Calculated properties

amorphous In-Ga oxide (In:Ga = 3:1), In atom (bonded to 5 O at 2.04 to 2.30 Å), defect-free, quenched sample 8 by r2SCAN with semicore states (remark: such values missed their lab check, which had only other elements; a learned potential made the glass) -> quadrupole coupling constant C_Q of ¹¹⁵In -342 MHz
amorphous oxide of In and Zn in the atomic ratio 1:1, In atom (bonded to 5 O; to 6 O without the defect; 2.66 Å from the defect) at an O vacancy (charge +2; the missing O was bonded to 3 In and 1 Zn; nearest metals Zn at 1.8 Å, In at 2.5 Å, In at 2.7 Å, In at 2.7 Å and Zn at 3.0 Å) by LAK on r2SCAN geometries (remark: such values missed their lab check, which had only other elements; a learned potential made the glass; includes a lasting rearrangement of the glass) -> quadrupole coupling constant C_Q of ¹¹⁵In -315 MHz
amorphous In-Zn oxide (In:Zn = 2:1), In atom (bonded to 5 O; 2.69 Å from the defect) at interstitial H (charge -1; as a hydroxyl; nearest metals In at 2.4 Å, In at 2.7 Å, In at 2.7 Å, In at 3.3 Å and In at 3.4 Å) by LAK on r2SCAN geometries (remark: such values missed their lab check, which had only other elements; a learned potential made the glass; it may ionize in a larger cell; metals trap two of the electrons, and in HSE06 such forms are almost never as stable as charge +1) -> quadrupole coupling constant C_Q of ¹¹⁵In 174 MHz
non-crystalline In–Ga–Zn oxide with [In]:[Ga]:[Zn] = 3:2:1, In atom (bonded to 6 O; 3.43 Å from the defect) at interstitial H (charge +1; as a hydroxyl; nearest metals Ga at 2.5 Å, In at 2.6 Å, Ga at 2.6 Å, In at 2.7 Å and In at 2.8 Å) by LAK on r2SCAN geometries (remark: such values missed their lab check, which had only other elements; a learned potential made the glass) -> quadrupole coupling constant C_Q of ¹¹⁵In 224 MHz
amorphous oxide of In and Zn in the atomic ratio 1:2, In atom (bonded to 5 O; to 6 O without the defect; 2.75 Å from the defect) at an O vacancy holding two H (charge +2; as one H on metal and a hydroxyl; the missing O was bonded to 2 In and 2 Zn; nearest metals In at 2.1 Å, Zn at 2.1 Å, Zn at 2.4 Å, In at 2.8 Å and Zn at 3.0 Å) by LAK on r2SCAN geometries (remark: such values missed their lab check, which had only other elements; a learned potential made the glass; the sign means little, as η is near 1) -> quadrupole coupling constant C_Q of ¹¹⁵In -183 MHz
amorphous oxide of In and Zn in the atomic ratio 5:1, In atom (bonded to 5 O at 2.08 to 2.15 Å), defect-free quenched configuration #3 by LAK on r2SCAN geometries (remark: such values missed their lab check, which had only other elements; a learned potential made the glass; the sign means little, as η is near 1) -> quadrupole coupling constant C_Q of ¹¹⁵In 123 MHz
amorphous form of InGaZnO4, In atom (bonded to 5 O; 2.80 Å from the defect) at an O vacancy with one H 2.7 Å away (charge -1; as H on metal; the missing O was bonded to 1 In and 2 Zn; the metals nearest to the vacant site are Zn at 1.2 Å, Zn at 1.8 Å, In at 2.3 Å, Ga at 2.9 Å and Ga at 2.9 Å) by r2SCAN (remark: such values missed their lab check, which had only other elements; a learned potential made the glass; metals trap two of the electrons, and in HSE06 such forms are almost never as stable as charge +1) -> quadrupole coupling constant C_Q of ¹¹⁵In 238 MHz, quadrupolar asymmetry parameter ηQ 0.51
amorphous oxide of In and Ga in the atomic ratio 1:5, In atom (bonded to 6 O; 3.70 Å from the defect) at an O vacancy with one H 3.2 Å away (charge -1; as H on metal; the missing O was bonded to 3 Ga; the metals nearest to the vacant site are Ga at 1.6 Å, In at 1.8 Å, Ga at 2.1 Å, Ga at 3.1 Å and Ga at 3.4 Å) by HSE06 on r2SCAN geometries (remark: such values missed their lab check, which had only other elements; a learned potential made the glass; metals trap two of the electrons, and in HSE06 such forms are almost never as stable as charge +1; the sign means little, as η is near 1) -> quadrupole coupling constant C_Q of ¹¹⁵In 231 MHz
amorphous In-Ga-Zn oxide (In:Ga:Zn = 2:1:3), In atom (bonded to 5 O at 2.11 to 2.32 Å), defect-free, quenched sample 6 by r2SCAN with semicore states (remark: such values missed their lab check, which had only other elements; a learned potential made the glass) -> quadrupole coupling constant C_Q of ¹¹⁵In 222 MHz
non-crystalline In–Ga–Zn oxide with [In]:[Ga]:[Zn] = 3:1:1, In atom (with a share of the trapped electrons; neighbours O at 2.12, 2.16, 2.31 and 2.39 Å; nearest metal Zn at 3.13 Å; 1.86 Å from the defect) at an O vacancy (charge 0; the missing O was bonded to 4 In; nearest metals In at 1.9 Å, In at 2.3 Å, In at 2.6 Å, In at 2.6 Å and In at 2.8 Å) by r2SCAN (remark: such values missed their lab check, which had only other elements; a learned potential made the glass; it may ionize in a larger cell) -> quadrupole coupling constant C_Q of ¹¹⁵In -162 MHz, quadrupolar asymmetry parameter ηQ 0.56
amorphous oxide of In and Zn in the atomic ratio 1:5, In atom (bonded to 6 O; 2.74 Å from the defect) at interstitial H (charge +1; as a hydroxyl; nearest metals Zn at 2.3 Å, Zn at 2.4 Å, In at 2.5 Å, In at 2.7 Å and Zn at 2.9 Å) by HSE06 on r2SCAN geometries (remark: such values missed their lab check, which had only other elements; a learned potential made the glass) -> quadrupole coupling constant C_Q of ¹¹⁵In -251 MHz
non-crystalline In–Ga–Zn oxide with [In]:[Ga]:[Zn] = 1:3:6, In atom (with a share of the trapped electrons; neighbours O at 2.18, 2.19, 2.22 and 2.41 Å; nearest metal Zn at 2.59 Å; 2.67 Å from the defect) at interstitial H (charge -1; as a hydroxyl; nearest metals Zn at 2.4 Å, Zn at 2.4 Å, Ga at 2.6 Å, In at 2.7 Å and Ga at 3.0 Å) by LAK on r2SCAN geometries (remark: such values missed their lab check, which had only other elements; a learned potential made the glass; metals trap two of the electrons, and in HSE06 such forms are almost never as stable as charge +1; includes a lasting rearrangement of the glass) -> quadrupole coupling constant C_Q of ¹¹⁵In -381 MHz, quadrupolar asymmetry parameter ηQ 0.28